## Pb2GeSn (space group No. 156)
DFT-PBE results
formation energy: 0.3 eV per atom

## In4PSb2As (space group No. 6)
MACE-MPA-0 (machine-learned potential) results
formation energy: -0.2 eV per atom

## LiAgF2 (space group No. 123)
DFT-PBEsol results
formation energy: -1.8 eV per atom

## Pb2ZrRuO6 (space group No. 107)
TPSS results
remark: doubtful: it includes the strain energy of another functional's geometry
formation energy: -1.8 eV per atom

## MgZn2O3 (space group Cmc21), Cmc21 order with 44% unlike pairs
MACE-MPA-0 (machine-learned potential) results
formation energy: -2.0 eV per atom

## SnGeSSe (space group No. 156)
revTPSS results
formation energy: -0.3 eV per atom

## Sn4Pb4C5Ge3 (space group No. 156)
optB88-vdW results
remark: doubtful: it includes the strain energy of another functional's geometry
formation energy: 0.9 eV per atom

## Au3Ag3Sn2 (space group No. 6)
TPSS results
remark: doubtful: it includes the strain energy of another functional's geometry
formation energy: -0.1 eV per atom